Within PBEsol on HSE06 geometries, interstitial As in diamond cubic Si (Fd-3m) (charge 0, spin 1/2, about Cs symmetry, nucleus: Si with 4 Si at 2.31 to 2.36 Å, 3.77 Å from the atom with the most spin, mean of 2 alike) (remark: the isotropic part lacks core polarization) is found to have an isotropic hyperfine interaction with the ²⁹Si nucleus of -37.2 MHz and an anisotropic ²⁹Si hyperfine constant b (A∥ = a + 2b) of -1.39 MHz.

Within ωB97M-V//ωB97X-D3(BJ), the gas-phase dissociative electron attachment e⁻ + GaH2(NMe3) → GaH2⁻ + NMe3 (remark: not checked against measurements) is found to have a 0 K thermochemical threshold energy of -0.29 eV.

A Zn atom (bonded to 4 O; 3.50 Å from the defect) at an O vacancy holding one H (charge +1; as H on metal; the missing O was bonded to 1 In, 1 Ga and 2 Zn; nearest metals Zn at 1.9 Å, In at 2.0 Å, Ga at 2.9 Å, Zn at 3.5 Å and Zn at 3.6 Å) in amorphous In-Ga-Zn-O (In:Ga:Zn = 5:1:6) was studied in HSE06 on r2SCAN geometries (remark: such values missed their lab check; a learned potential made the glass; includes a lasting rearrangement of the glass), where its ⁶⁷Zn quadrupolar coupling constant C_Q equals 26.6 MHz.

A Ga atom (neighbours O at 1.91, 1.91, 1.95, 2.00 and 2.08 Å; nearest metal Zn at 2.89 Å; 4.31 Å from the defect) at an O vacancy (charge +1; the missing O was bonded to 2 Ga and 1 Zn; nearest metals Ga at 1.7 Å, Ga at 1.8 Å, Zn at 2.2 Å, Zn at 3.0 Å and Ga at 3.0 Å) in amorphous ternary oxide containing gallium and zinc in a mole ratio of 2 to 1 was studied in LAK on r2SCAN geometries (remark: not checked against measurements; a learned potential made the glass; the isotropic part lacks core polarization; this form is never the stable one in HSE06), where its a_iso for ⁶⁹Ga equals 94.0 MHz, its smallest-magnitude ⁶⁹Ga A-tensor principal value equals 90.0 MHz, its intermediate-magnitude ⁶⁹Ga A-tensor principal component equals 90.0 MHz and its largest-magnitude principal value of the ⁶⁹Ga hyperfine tensor equals 101 MHz.

Within r2SCAN+rVV10, a slab model of the antipolar orthorhombic Pbca Hf0.5Zr0.5O2 (100) surface (free-standing, 6 cation layers) (indexing cell: 10.0 × 5.2 × 5.1 Å, cation order: alternating Hf/Zr planes, surface cell: 2×1, adsorbates: none) (remark: this method missed its lab check) is found to have a bulk-referenced out-of-plane strain between cation planes 1 and 2 (labeled from the surface, two-face average) of 5.3 %, a bulk-referenced out-of-plane strain between cation planes 2 and 3 (labeled from the surface, two-face average) of -0.6 % and a bulk-referenced out-of-plane strain between cation planes 3 and 4 (labeled from the surface, two-face average) of 0.7 %.

Within PBEsol, Zr5NiSb3 (#193) (r2SCAN-relaxed structure) is found to have a Fermi velocity averaged over the Fermi surface of 3.47 ×10⁵ m/s.

rutile-structured TiO2 with Ti-site Ge substitution (1 in 8 f.u.) (monodomain epitaxial (001) film, misfit strain 0%, C2/m symmetry, a ≤ b in the ideal rutile setting, at 0 K and constant strain) was studied in PBEsol (remark: the same calculation in r2SCAN+rVV10 missed its lab check; undoped rutile TiO2 comes out much too soft), where its lowest eigenvalue of ε(0) equals 97.9, its middle eigenvalue of the static dielectric tensor equals 184 and its max. principal static k-value equals 202.

polar orthorhombic (Pca21) HfO2 with Mg on 9.38% of the cation sites and compensating vacancies on 4.69% of the O sites (stress-free, one quasi-random Hf29Mg3O61 cell) was studied in r2SCAN+rVV10 (remark: not checked against measurements; uncertain, as one strain is very soft), where its Hill bulk modulus, BH equals 203 GPa and its G_VRH equals 90 GPa.

a two-atom system of uncharged In and Os in free space (lowest potential curve found, separated-atom asymptote set to zero) was studied in scalar-relativistic MP2 (remark: not checked against measurements; lacks spin-orbit coupling, which matters here), where its two-body interaction energy at 1.1 Å separation equals 184.0 eV, its two-body interaction energy at 1.2 Å separation equals 119.7 eV, its two-body interaction energy at 1.3 Å separation equals 77.96 eV, its two-body interaction energy at 1.4 Å separation equals 50.61 eV, its two-body interaction energy at 1.6 Å separation equals 21.08 eV and its two-body interaction energy at 1.8 Å separation equals 7.849 eV.

Within BEEF-vdW on rev-vdW-DF2 geometries, an ordered monolayer of the phosphonic acid C18H39O3P (R-PO(OH)2 → RPO3H* + ½ H2, R = octadecyl) on bare Cu(111) (3.64 molecules per nm², 1 per cell) (remark: not checked against measurements) is found to have a SAM formation energy per molecule vs the unfunctionalized surface and gas-phase precursor (negative if exothermic) of -1.87 eV and a bare-substrate work function of 4.98 eV.

C2H2 adsorbed on tetragonal MoSi2(110) with mixed Mo/Si termination was studied in detailed balance with unit sticking on RPBE//rev-vdW-DF2 (remark: the same calculation in rev-vdW-DF2 missed its lab check on binding energies), where its log10(kd/s⁻¹) for desorption at 200 °C equals -7.5, its log10(kd/s⁻¹) for desorption at 300 °C equals -3.2 and its log10(kd/s⁻¹) for desorption at 400 °C equals -0.1.

the Σ41 (910)[001] symmetric tilt grain boundary in fcc Al was studied in r2SCAN (remark: this method missed its lab check), where its grain boundary energy equals 0.576 J/m^2 and its Vxs/A equals 0.29 Å.